Crystal  Space group  Case  Functional  Remark  Result
orthorhombic AuCa2N  Cmcm  neutral Ca monovacancy, Ca-rich chemical potential, lattice site 4c, frac. coords. [0, 0.28, 0.25]  r2SCAN  ends as Au on Ca's site beside a vacancy of Au  E$_{form}$ 3.34 eV
BaLaAgSeS$_{2}$  Cmcm, no. 63  -  r2SCAN + SOC  -  intrinsic S$_{aa}$(900 K) -521 uV/K; Seebeck tensor component S$_{bb}$ at 900 K without doping -554 uV/K
V$_{11}$Fe  Immm, no. 71  -  r2SCAN  -  molecular-field ordering temperature 369 K; Weiss constant θ -412 K
α-vanadia  Pmmn, no. 59  -  r2SCAN + SOC  -  intrinsic S$_{aa}$(900 K) -631 uV/K; intrinsic Seebeck coefficient along the c axis at 900 K 1078 uV/K
ZrRh$_{2}$IrB  P4/mmm, no. 123  -  r2SCAN  -  V$_{zz}$ at the Ir nucleus -18.1 ×10²¹ V/m²; asymmetry parameter η of the Ir EFG tensor 0.00; magnitude of the Ir quadrupole coupling constant 358 MHz; maximum iridium nuclear quadrupole resonance (NQR) frequency 179 MHz; V$_{zz}$ at the B nucleus -0.28 ×10²¹ V/m²
tetragonal BiOF(001)/cubic Cs2PtCl6(100)  -  -  r2SCAN+rVV10 with HSE06 band edges  this method missed its lab check  conduction band offset ΔE$_{c}$ (positive if lower in Cs$_{2}$PtCl$_{6}$) -0.24 eV
TlHgAsS$_{3}$  Cmce, no. 64  negative charge carriers (e⁻)  HSE06 + SOC  -  maximum power factor divided by relaxation time at 300 K 16 ×10¹⁰ W/(m K² s); maximum power factor divided by relaxation time at 600 K 32 ×10¹⁰ W/(m K² s); maximum power factor divided by relaxation time at 900 K 42 ×10¹⁰ W/(m K² s)
Pd$_{7}$Pt$_{3}$  C2/m, no. 12  -  r2SCAN + SOC  -  MAE/V 3.33 MJ/m³; anisotropy energy E$_{ani}$ 0.31 meV per magnetic atom; magnetic anisotropy field H$_{K}$ 29 T; hardness parameter κ 6.98; BH_max limit 17 kJ/m³
YTaO$_{4}$(001) [P2/c] with a BiAlO$_{3}$(11-20) [R3c] overlayer  -  -  r2SCAN+rVV10 with HSE06 band edges  -  conduction band offset ΔE$_{c}$ (positive if lower in YTaO$_{4}$) -1.62 eV
Ba$_{2}$NiPt  R3m, no. 160  -  r2SCAN + SOC  -  MAE/V -0.056 MJ/m³; anisotropy energy E$_{ani}$ -0.048 meV per magnetic atom
Y2WO6  P212121  W on Y's site, site 4a at 0.02 0.1 0.47  r2SCAN with HSE06 band edges  -  spectral width of the emission at T = 300 K (h⁺ capture, initial q = +2) 0.62 eV
La$_{2}$Ir$_{5}$AlB$_{2}$  P4/mbm, no. 127  -  r2SCAN  -  V$_{zz}$ at the B nucleus 0.17 ×10²¹ V/m²; asymmetry parameter η of the B EFG tensor 0.40; magnitude of the B quadrupole coupling constant 0.170 MHz; maximum boron nuclear quadrupole resonance (NQR) frequency 0.087 MHz